Calculated properties

gaseous Me2SO2, name: dimethyl sulfone
functional: G0W0@ωB97X-D3(BJ)//ωB97X-D3(BJ)
ionisation energy of occupied level 7, counted from the highest, degenerate levels grouped: 15.5 eV
ionisation energy of occupied level 8, counted from the highest, degenerate levels grouped: 15.7 eV
ionisation energy of occupied level 9, counted from the highest, degenerate levels grouped: 16.7 eV
ionisation energy of occupied level 10, counted from the highest, degenerate levels grouped: 17.2 eV
ionisation energy of occupied level 11, counted from the highest, degenerate levels grouped: 19.8 eV

isolated In adatom at the B-type step (triangular microfacet) on Au(111)
functional: RPBE
remark: the same calculation in r2SCAN+rVV10 missed its lab check on barriers
Ea for hopping on the upper terrace: 0.050 eV
step-edge diffusion barrier (hopping along the step's foot): 0.081 eV
descent saddle-point energy for the hop mechanism, relative to the upper-edge adsorption site: 0.131 eV
ESB for a descending hop (descent transition state relative to terrace transition state): 0.085 eV
downhill exchange barrier at the step, from the upper edge: 0.222 eV
Ehrlich–Schwoebel barrier for exchange (step-descent saddle energy minus terrace saddle energy): 0.176 eV

3C-SiC (F-43m) with Mg on 3.12% of the C sites (1.5×10²¹ cm⁻³), periodic array of neutral dopants, at the undoped r2SCAN lattice, site symmetry 3m
functional: r2SCAN meta-GGA
remark: not checked against measurements; another form is close in energy, and other methods may prefer it
solute lattice expansion coefficient (linear strain per solute number density): 3.86 Å³
calculated lattice-strain component of ΔEg upon doping: 0.011 eV

layered hexagonal GaN alloyed with Mg and Sn (12.5% and 12.5% of the cation sublattice, respectively), flat layers imposed, 0 GPa, Ga36Mg6Sn6N48 quasirandom supercell, single configuration
functional: r2SCAN+rVV10
effective coordination number around Ga: 3.6
mean Ga bond length: 1.957 Å
effective coordination number around Sn: 4.5
mean Sn bond length: 2.086 Å
effective coordination number around Mg: 4.1
mean Mg bond length: 2.090 Å

cubic magnesium oxide (Fm-3m), Zr substitutional on Mg, μ_tot(q = +1) = 1 μB, μ_tot(q = 0) = 2 μB
functional: HISS
remark: this method missed its lab check
(0/+1) charge transition level above the VBM: 6.57 eV
(0/+1) charge transition level below the CBM: 1.24 eV

clean (111) surface of aluminum, O atom (bonded to 3 Al of the surface) of reacted N2O (split into N2 (with no bond to the surface) and O (on Al)), surface concentration Γ = 0.91 nm⁻²
functional: r2SCAN ΔSCF on r2SCAN+rVV10 geometries
remark: not checked against measurements; other products may be lower
O 1s BE shift (after adding the work function of the surface without adsorbates, reference: O attached to N in N2O vapor): -6.82 eV
O 1s BE shift, initial-state part (adsorbate-free surface WF added, reference: O bonded to N in gas-phase N2O): -2.45 eV
O 1s BE shift due to final-state effects, referenced to O bound to N in N2O vapor (WF of the adsorbate-free surface added to the BE): -4.37 eV

monoclinic ZrO2 (P21/c), Nb on Zr's site next to interstitial F, charge +1, spin 1/2, about C1 symmetry, nucleus: F with 2 O at 2.11 to 2.36 Å and 3 Zr at 2.25 to 2.44 Å, part of the defect, 2.11 Å from the atom with the most spin
functional: HSE06 hybrid DFT
remark: a lower, rearranged state exists; in a test radical the isotropic part was over 25% off the all-electron value
smallest-magnitude ¹⁹F HFC tensor principal component: 135 MHz
¹⁹F hyperfine A-tensor eigenvalue with the second-largest absolute value: 141 MHz
largest-magnitude principal value of the ¹⁹F hyperfine tensor: 665 MHz
core-electron contribution A1c to the ¹⁹F Fermi contact term: -121 MHz

OH-terminated bixbyite In2O3(111) with a bridging OH density of 3.4 nm⁻², C atom (in CHO2; bonded to H and 2 O) of the adsorbed product of the step OH* + HCOOH → O2CH* + H2O, surface concentration Γ = 0.56 nm⁻²
functional: r2SCAN ΔSCF on r2SCAN+rVV10 geometries
remark: not checked against measurements; the product may have lower forms; less sure, as electrons probably drifted into a level that the hole pulls down
C 1s binding energy shift vs. gaseous HCOOH (reference C bonded to H and 2 O): -2.74 eV
ΔBE_final(C 1s) vs. C bonded to H and 2 O in gas-phase HCOOH: -2.07 eV

the reaction RhH(PF3)4* → RhH(PF3)3* + PF3* on Rh(111) precovered with 5.7 CO per nm², 1.57 nm² cell
functional: harmonic transition-state theory on RPBE//rev-vdW-DF2
remark: may be too fast, as any rise to the separated fragments isn't counted; the reactant is unbound in this method, so this means little
decadic logarithm of the forward rate coefficient in s⁻¹ at 200 °C: 12.1
decadic logarithm of the forward rate coefficient in s⁻¹ at 300 °C: 12.2
decadic logarithm of the forward rate coefficient in s⁻¹ at 400 °C: 12.3

Hf0.5Zr0.5O2 in the orthorhombic Pbcn structure with 3.12% Mg and 3.12% W substitution on the cation sublattice, 0 GPa, Hf15Zr15MgWO64 quasirandom supercell, single configuration
functional: r2SCAN+rVV10
remark: not checked against measurements
shortest pseudocubic lattice parameter: 4.939 Å
intermediate pseudocubic lattice constant: 5.195 Å
pseudocubic long-axis length: 5.681 Å

CF substituting for S in freestanding monolayer 2H-WS2
functional: r2SCAN+rVV10
remark: such values missed their lab check
(−1/0) charge transition level above the VBM: 0.58 eV
(−1/0) charge transition level below the CBM: 1.39 eV
(0/-1) charge transition level relative to the vacuum level: -5.37 eV

a-InGaZnO (In:Ga:Zn = 1:3:2), In atom (neighbours O at 2.10, 2.11, 2.11, 2.15 and 2.21 Å; nearest metal Ga at 3.04 Å; 4.73 Å from the defect) at an O vacancy holding one H (charge 0; as H on metal; the missing O was bonded to 1 In and 2 Ga; nearest metals Ga at 1.7 Å, In at 2.2 Å, Ga at 2.8 Å, Ga at 2.8 Å and Ga at 3.3 Å)
functional: HSE06 on r2SCAN geometries
remark: not checked against measurements; a learned potential made the glass; this method's Ga and In couplings were 30 to 70% too small in two measured radicals; the isotropic part lacks core polarization; this form is never the stable one in HSE06
isotropic ¹¹⁵In HFCC: 64.8 MHz
smallest-magnitude principal value of the ¹¹⁵In hyperfine tensor: 63.4 MHz
¹¹⁵In A-tensor principal value (middle by absolute value): 63.8 MHz
¹¹⁵In hyperfine interaction along the principal axis of strongest coupling: 67.2 MHz

a-InGaZnO (In:Ga:Zn = 3:1:2), mean spectrum of 8 random O atoms, quenched, defect-free, sample ID 7, 1 eV broadening applied, energy calibrant: measured ZnO peak
functional: r2SCAN with half a core hole
remark: such values missed their lab check; a learned potential made the glass
onset energy of the oxygen K-edge NEXAFS spectrum at the 0.25 Mb level: 531.45 eV
center of gravity of the O K-edge absorption from 528 to 548 eV: 538.60 eV
E_peak (O K-edge XAS, peak 1 of 2): 533.8 eV
O K-edge photoabsorption peak location (no. 2 of 2): 537.7 eV

gaseous Pd(NH2)(acac), name: (acetylacetonato)(amido)palladium
functional: ωB97M-V//ωB97X-D3(BJ)
N 2p character of the vertically ionized orbital: 59 %
Pd 4d character of the vertically ionized orbital: 27 %
O 2p character of the vertically ionized orbital: 6 %
hole-orbital RMS radius (vertical ionisation): 1.6 Å

m-hafnium oxide, W–La complex (W_Hf–La_Hf), charge +2, spin 1/2, about C1 symmetry, nucleus: O with 1 O at 2.09 Å and 4 Hf at 2.19 to 2.56 Å, with the most spin
functional: r2SCAN on HSE06 geometries
¹⁷O quadrupolar coupling constant CQ: -6.90 MHz
net unpaired spin inside the atomic Voronoi polyhedron: 0.472 electrons

AlN(0001) with 0.75 ML OH and 0.25 ML H2O on top Al sites, recoil ejection of Al(OH) from the surface, 12.62 eV of recoil energy imparted along the outward normal to the entire Al(OH) moiety, attached via 3 Al–N bonds with its Al lying 2.28 Å beneath the topmost atom, 1.00 nm² simulation cell, 0 K, single run
functional: r2SCAN molecular dynamics
remark: may be off, as the trajectory didn't conserve energy well
atomic-sphere magnetic moment of the Al(OH) group at t = 120.03 fs: 0.00 μ_B
atomic-sphere magnetic moment of the Al(OH) group at t = 150.03 fs: 0.00 μ_B
atomic-sphere magnetic moment of the Al(OH) group at t = 181.53 fs: 0.00 μ_B

bare Ru(0001), Ru atom (in C14H18Ru; bonded to H and 6 C, and to 3 Ru of the surface) of reacted Ru(EtCp)2 (rearranged), coverage 0.99 per nm²
functional: RPBE ΔSCF on r2SCAN+rVV10 geometries
remark: its lab check passed, but had no case like this; other products may be lower; less sure for a transition metal in a compound
Ru 3d5/2 binding energy (referenced to the Fermi level, calibrated to one measured line): 280.01 eV
XPS chemical shift of Ru 3d5/2 from the substrate component: 0.02 eV

amorphous In-Zn-O with In:Zn = 5:1, O atom (bonded to 2 In and 1 Zn; to 3 In and 1 Zn without the defect; 2.44 Å from the defect) at interstitial H (charge -1; as H on metal; nearest metals In at 1.9 Å, In at 2.0 Å, Zn at 2.7 Å, In at 2.9 Å and In at 3.5 Å)
functional: r2SCAN meta-GGA
remark: such values missed their lab check; a learned potential made the glass; usually not the lowest form at this charge; includes a lasting rearrangement of the glass; the sign means little, as η is near 1
¹⁷O quadrupolar coupling constant C_Q: 2.96 MHz
asymmetry parameter of the nuclear quadrupole interaction: 1

Mn substituting for Mo at the coincidence interface of tetragonal MoSi2(110) with N-terminated TiN(111), 1 solute per 0.71 nm², 4:9 surface unit cell match, twist angle 0.1°, TiN strain 0.9% and 0.6%
functional: r2SCAN meta-GGA
remark: this method missed its lab check; an idealized interface, with no sites tried inside the TiN; a lower, rearranged form isn't counted; the host has moments that may be an artifact; the fracture surfaces are metastable
Rice-Wang change in cleavage work per impurity atom (negative when embrittling), impurity left on the MoSi2 side of the cleaved interface: -0.61 eV
ΔW_sep (solute on the MoSi2 fracture surface): -0.14 J/m^2

aqueous conversion of [Ge(H2PO4)(OH)(H2O)] (trigonal pyramidal, singlet, ligand bound by 1 phosphoryl O, protonated at phosphoryl O ×2) to [Ge(HPO4)(H2O)] (trigonal pyramidal, singlet, ligand bound by 2 phosphoryl O, protonated at phosphoryl O), balanced by liquid water; ligand, in any protonation state: phosphate
functional: r2SCAN-D4/SMD//B3LYP-D4 with no outer waters
remark: not checked against measurements
ΔG⦵ at 25 °C: 31.3 kJ mol⁻¹

wurtzite zinc oxide, Ce substitutional on Zn, q = +2, without phonon-carrier scattering, orientational average
functional: r2SCAN + T-matrix and Boltzmann transport
remark: this method missed its lab check on dopants that give free carriers; the defect's scattering is probably a little low
n_defect for a 10% reduction in κL at room temperature: 4.5e+18 per cm³
n_defect for a 50% reduction in κL at room temperature: 8.3e+19 per cm³

tetragonal strontium titanate, Ru substitutional on Ti, charge -1, spin 1/2, about C4h symmetry, nucleus: O with 1 Ti at 1.89 Å, 1 Ru at 2.00 Å and 3 Sr at 2.68 to 2.85 Å, 2.0 Å from the atom with the most spin, mean of 4 alike
functional: HSE06 hybrid DFT
remark: some of the distortion may be the host's own
¹⁷O hyperfine coupling (Axx + Ayy + Azz)/3: -0.77 MHz
¹⁷O anisotropic hfi parameter (A∥ − a)/2: -6.90 MHz
¹⁷O quadrupolar coupling constant CQ: -3.12 MHz
nuclear quadrupole coupling asymmetry η: 0.27
net unpaired spin inside the atomic Voronoi polyhedron: 0.048 electrons
p-orbital spin population in the atom's PAW sphere: 0.029 electrons

anatase TiO2:Cl (I41/amd) with Cl_O on 3.12% of O sites, 1.8×10²¹ cm⁻³, q = 0 dopants in a periodic supercell, undoped-host r2SCAN lattice parameters, site symmetry Cs, scalar-relativistic
functional: r2SCAN meta-GGA
remark: the same calculation in HSE06 missed its lab check
optical mass m_opt of the unperturbed host bands filled to the same electron concentration: 1.11 m0
bare plasma energy for the same number of electrons in the rigid bands of the undoped host: 1.51 eV

tetragonal GaAlSb2 (P-4m2), B substitutional on Sb, alloy with ordered site occupancies
functional: r2SCAN+rVV10 with HSE06 band edges + a hydrogenic model with r2SCAN's band mass
remark: spin-orbit coupling matters here, and is left out
(−1/0) charge transition level above the VBM: 0.02 eV
(−1/0) charge transition level below the CBM: 1.07 eV
(−2/−1) charge transition level above the VBM: 0.09 eV
(−2/−1) charge transition level below the CBM: 1.01 eV

CuAu-I ordered InGaAs2 (P-4m2), Te–C complex (Te_As–C_As), In and Ga in alternate (001) planes (the real alloy is mostly random), charge 0, Cs symmetry, local vibrational mode: the highest of 3, mainly a stretch of Ga-C
functional: HSE06 at r2SCAN's lattice
harmonic vibrational frequency (64-site supercell, single k-point): 589 1/cm

polar orthorhombic Pca2₁ Hf0.5Zr0.5O2 with Gd on an Hf site paired with a vacant O site at the 180° domain wall on (100), tetragonal pattern reversed, polar layers in register, cation planes ordered alternately along c, charge +1, pair at (0, 0, 0) and (0.25, -0.25, 0.25) (non-polar parent cell), 3-fold O site, 1 defect per 51 Å² of wall, wall migration in which O crosses the cation plane
functional: r2SCAN on r2SCAN+rVV10 geometries
remark: not checked against measurements
domain-wall motion barrier without the defect, for the same wall area: 0.105 eV

In on Al's site near the interface of Al2O3 on As-terminated In0.5Ga0.5As(001), 5.1 Å into amorphous Al2O3 from interface 1, the upper As-terminated In0.5Ga0.5As(001) face against Al2O3, site bonded to 5 O
functional: TASK
remark: one site in one model; a metastable level in HSE06; includes a wider rearrangement of the stack; not converged with the cell's size; the same calculation in HSE06 missed its lab check
thermodynamic charge-state transition energy (-1/-2) from the valence band top of In0.5Ga0.5As: 0.16 eV

Si-O hydrolysis step in acidic wet etching of SiO2 (modeled by the SiF3-OSi(OH)3 cluster) with aqueous H3O⁺, 1 extra explicit H2O, 1 M etchant, associative mechanism
functional: r2SCAN-D4/SMD//B3LYP-D4
remark: this method missed its lab check; the change with temperature is unreliable; a lower path may exist; with so few waters the barrier may be far off
log10 of the per-bond transition state theory rate in s⁻¹ at 80 °C in 1 M etchant: -3.6
log10 of the per-bond transition state theory rate in s⁻¹ at 160 °C in 1 M etchant: -2.2

Cu substituted for Si at the Ta-terminated WC-type TaN(0001) // Pnma NiSi(010) coincidence interface, 1 solute per 1.42 nm², 5:19 surface unit cell match, twist angle 7.4°, TaN strain 3.5% and -3%
functional: r2SCAN meta-GGA
remark: this method missed its lab check; an idealized interface, with no sites tried inside the TaN; the host has moments that may be an artifact; the conductor would break within itself first
Rice-Wang change in cleavage work per impurity atom (negative when embrittling), impurity left on the TaN side of the cleaved interface: 0.30 eV
ΔW_sep (solute on the TaN fracture surface): 0.03 J/m^2

the aqueous cleavage of the Si-N bond of Si(SiH3)3-NHSiH3 (a cluster model of silicon-rich nitride) by HF with H3O⁺, 3 further explicit waters, etchant at 1 mol/L, its parts already together, associative path
functional: ωB97M-V/SMD//B3LYP-D4
remark: this method missed its lab check; ωB97M-V's Si-N barriers are far below those from measured etch rates
gas-phase ΔEel part of the activation Gibbs energy at 25 °C: -101.9 kJ mol⁻¹
continuum solvation contribution to ΔG‡ at 25 °C: 50.2 kJ mol⁻¹
ΔZPVE term in ΔG‡ (25 °C): 11.3 kJ mol⁻¹
thermal enthalpy part of the Gibbs energy barrier at 25 °C: 2.3 kJ mol⁻¹
ΔG‡ − ΔH‡ at 25 °C (entropic term, −TΔS‡): 50.9 kJ mol⁻¹

Si4O5N2/Si(001) interface, Si atom (bonded to 1 H at 1.53 Å, 1 O at 1.64 Å and 2 Si at 2.35 to 2.38 Å; 2.2 Å from the defect's centre; 1.0 Å into the Si from the interface) at a regular Si-Si bond with added F (charge 0; spin moment 1 μB; 0.9 Å into the Si from the interface) in a stack
functional: HSE06 hybrid DFT
remark: one small model of the interface; a bond of the stack has broken
IAO atomic charge of silicon in the electronic ground state: 0.72 e

heterostructure of SiO2 on 4H-SiC with (11-20) substrate orientation, O atom (bonded to 2 Si at 1.61 to 1.62 Å with an angle of 116°; 4.1 Å from the defect's centre; 1.4 Å into the amorphous SiO2 from the interface) at Si on C's site (charge 0; 2.0 Å into the 4H-SiC from the interface) in a stack
functional: HSE06 hybrid DFT
remark: one small model of the interface
IAO atomic charge of oxygen in the electronic ground state: -0.92 e